Computed values

Calculations on La(Sr) in Ir₄YSr (F-43m, cubic) (1 of 4 replaced) with SevenNet-l3i5 (machine-learned potential) yield a substitution energy of -1.40 eV.
With PBEsol, we obtain for Y substituting for Hf in HfCr2Al5 (C2/m) (1 in 4) (remark: doubtful: the cells may be in different spin or electronic states, so their differences needn't come from the stated change) a substitution energy of 0.03 eV.
With BEEF-vdW, we obtain for Pt(V) in V₂ZnO₄ (Fd-3m, cubic) (1 of 8 replaced) (remark: not the ground state; doubtful: it includes the strain energy of another functional's geometry) a substitution energy of 5.87 eV.
With PBEsol, we obtain for S(O) (next to 4 Lu) in Ir₂Lu₂O₇ pyrochlore (1 of 28 replaced) a substitution energy of 5.42 eV.
With PET-OMAD-S (machine-learned potential), we obtain for Sb(Pb) (next to 6 Te) in Pb₇S₂Te₅ (P-1, triclinic) (1 of 14 replaced) a substitution energy of 0.77 eV.
With PBEsol, we obtain for I(Te) in SnCdCu₂Se₂Te₂ (Fmm2, orthorhombic) (1 of 8 replaced) a substitution energy of 0.08 eV.
With PBEsol, we obtain for Zn(Ga) (site 1 of 2) in AlGa₂As₃ (C222₁, orthorhombic) (1 of 8 replaced) (remark: doubtful: it relaxed to a cell whose proportions differ from the given one's by over 8%) a substitution energy of 0.79 eV.
Calculations on Hf(Sc) in Pt₂RhSc (P4/mmm, tetragonal) (1 of 8 replaced) with PBEsol+SOC (remark: doubtful: it includes the strain energy of another functional's geometry) yield a substitution energy of -0.47 eV.